Calculated properties

At the TPSS level, ZnPb2Te3 (I4/mmm) (at 1 GPa) (remark: doubtful) shows a density of states within about 0.2 eV of the Fermi level of 0.072 states/eV per atom.
According to LDA, ReNbS2Se2 (P-6m2) (+1% uniaxial strain along [1-100]) has a density of states within about 0.2 eV of the Fermi level of 0.713 states/eV per atom.
According to optB88-vdW, ZrHfC2 (R-3m) has a density of states within about 0.2 eV of the Fermi level of 0.145 states/eV per atom.
According to LDA, Ag2TiZn (Fm-3m) has a density of states within about 0.2 eV of the Fermi level of 0.460 states/eV per atom and a mean Fermi velocity of 4.328 10⁵ m/s.
According to revPBE, rock-salt titanium mononitride (Fm-3m) (+1.5% biaxial strain in the (001) plane) has a density of states within about 0.2 eV of the Fermi level of 0.441 states/eV per atom and a mean Fermi velocity of 6.815 10⁵ m/s.
At the SCAN level, AuGaAl (F-43m) (+3% biaxial strain in the (001) plane) shows a density of states within about 0.2 eV of the Fermi level of 0.282 states/eV per atom and a mean Fermi velocity of 11.33 10⁵ m/s.
At the r²SCAN level, ZrHf (P-6m2) (-4.5% biaxial strain in the (0001) plane) shows a density of states within about 0.2 eV of the Fermi level of 0.838 states/eV per atom, a mean Fermi velocity of 3.378 10⁵ m/s, an energy relative to the unstrained cell of 61.83 meV/atom and a mean in-plane stress, positive in tension of -9.551 GPa.
According to revPBE, a 2D sheet of niobium(IV) selenide (+2.4% uniaxial strain in its plane, at right angles to a shortest lattice vector) has a density of states within about 0.2 eV of the Fermi level of 0.941 states/eV per atom, an energy relative to the unstrained cell of 4.518 meV/atom and a uniaxial stress, positive in tension of 1.769 N/m.
At the GFN1-xTB (tight binding) level, SnSi3C2Ge2 (Pm) shows a density of states within about 0.2 eV of the Fermi level of 0.036 states/eV per atom.
At the GGA-PBEsol level, Nb3Ti3C4 (P-3m1) (at 2.5 GPa) shows a density of states within about 0.2 eV of the Fermi level of 0.421 states/eV per atom.
According to GGA-PBE, Ru2BiLaO6 (R32) (at 7.5 GPa) has a density of states within about 0.2 eV of the Fermi level of 0.509 states/eV per atom, a spin polarisation near the Fermi level of -68.65 % and a largest spin moment on one atom of 0.776 μB.
At the GGA-PBEsol level, GaAgK2H6 (Fm-3m) (at 6 GPa) shows a density of states within about 0.2 eV of the Fermi level of 0.091 states/eV per atom.
At the GGA-PBE level, Hf4CN3 (Cmmm) shows a density of states within about 0.2 eV of the Fermi level of 0.274 states/eV per atom.
At the GGA-PBE level, B11 AgZr shows a density of states within about 0.2 eV of the Fermi level of 0.562 states/eV per atom and a mean Fermi velocity of 4.771 10⁵ m/s.
According to AM05, Fe2Ni2Co (R3m) has a density of states within about 0.2 eV of the Fermi level of 1.128 states/eV per atom, a spin polarisation near the Fermi level of -60.57 % and a largest spin moment on one atom of 2.434 μB.
At the GGA-PBE level, CaBe2Ge2-type Pt2SrAs2 shows a density of states within about 0.2 eV of the Fermi level of 0.629 states/eV per atom.